GGA-PBEsol predicts that Ti2CoGe2 (space group C2/m) (at 15 GPa) has a near-Fermi-level density of states (DOS, window half-width ≈ 0.2 eV) of 0.715 states/eV per atom. r²SCAN gives AgMgPS2O2 (space group C2, #5) an average volume per atom of 18.6 Å³/atom. LDA gives Sr4Al2Ge2AsP (space group Pm) a strong-absorption onset (α = 10 μm⁻¹) of 0.945 eV, a reflectivity at 589 nm of 46.34 %, a RI at 589 nm of 3.757, a RI at 193 nm of 1.072 and an Im(ñ) at 193 nm of 1.827. r²SCAN gives Sb2O3 (space group P63mc, #186) (pressure: 4 GPa) a conduction-band effective mass of 0.42 m_e. r²SCAN gives Mo4Ag (space group I4/m, #87) a calculated density of 10.22 g/cm3, an average nearest-neighbor distance ⟨dNN⟩ of 2.704 Å, a unit cell dimension a of 7.070 Å, a c-axis length of 3.195 Å and a mean distance between the silver site and the 14 closest atoms of 2.954 Å. PET-MAD-S 1.6 (machine-learned potential) predicts that Zr6GeSb2 (space group P-62m, #189) (P-62m chemical order, 42% hetero-pairs) has an arithmetic mean of the Voigt and Reuss shear moduli of 46.29 GPa, a polycrystalline Young's modulus (Hill) of 122.4 GPa, an elastic stiffness c11 of 177.3 GPa, an elastic stiffness c12 of 81.17 GPa, an elastic stiffness c13 of 94.10 GPa and an elastic stiffness c33 of 144.3 GPa. LDA predicts that B20 PtAl (+1.5% axial strain in the [110] direction) has a near-Fermi-level density of states (DOS, window half-width ≈ 0.2 eV) of 0.210 states/eV per atom. GGA-PBEsol predicts that UFe4C4 (space group I4/m, #87) has a magnetic moment of 0.40 μ_B/atom. rMS-RPBEl predicts that TaNbAu8Ag2 (space group P4/mmm, #123) (+1.5% strain along the [001] axis, no transverse cell relaxation) has a near-Fermi-level density of states (DOS, window half-width ≈ 0.4 eV) of 0.461 states/eV per atom. MACE-MPA-0 (machine-learned potential) predicts that Pb4GaTaO8 (space group Cmmm, #65) (remark: without LO-TO splitting) has a highest optical phonon frequency at Γ of 757 1/cm. mBEEF gives In2Ga3As4Sb (space group R3m, #160) (remark: doubtful: it includes the strain energy of another functional's geometry) an enthalpy of formation of -0.31 eV atom⁻¹. rev-vdW-DF2 gives W3MoS2Se4Te2 (space group P3m1, #156) (remark: doubtful: the gap is so narrow that the bands may be crossed or inverted) a calculated Eg^dir of 0.230 eV.